DFT results

Compound	Case	Theory	Remark	⁶⁷Zn isotropic hyperfine parameter A_iso [MHz]	Zinc-67 principal hyperfine parameter A of smallest magnitude [MHz]	Principal ⁶⁷Zn hyperfine coupling constant of intermediate magnitude [MHz]	Zinc-67 principal hyperfine parameter A of largest magnitude [MHz]
a-InGaZnO4 cooled at a rate of 3 × 10¹² K/s	Zn atom (neighbours O at 1.91, 1.94, 2.09, 2.17 and 2.29 Å; nearest metal Ga at 2.95 Å; 4.87 Å from the defect) at an O vacancy holding one H (charge 0; as H on metal; the missing O was bonded to 1 In, 1 Ga and 2 Zn; nearest metals Ga at 1.8 Å, Zn at 2.1 Å, In at 2.4 Å, Zn at 2.5 Å and Ga at 3.5 Å)	LAK on r2SCAN geometries	not checked against measurements; a learned potential made the glass; it may ionize in a larger cell; the isotropic part lacks core polarization; this form is never the stable one in HSE06	21.3	20.4	20.6	22.8